Sc7S8 (scandium sulfide) (Fm-3m), spin-orbit: if heavy
functional: isotropic Eliashberg theory in r2SCAN
isotropic Migdal–Eliashberg critical temperature: 0.4 K

LiMgCoB6 (lithium magnesium cobalt boride) (Pmma)
functional: isotropic Eliashberg theory in PBEsol
isotropic Migdal–Eliashberg critical temperature: 3.1 K

InSbTe (P-3m1)
functional: isotropic Eliashberg theory in r2SCAN
isotropic Migdal–Eliashberg critical temperature: 4.3 K

NiAl8Ge (P4/mmm), spin-orbit: if heavy
functional: isotropic Eliashberg theory in r2SCAN
isotropic Migdal–Eliashberg critical temperature: 1.2 K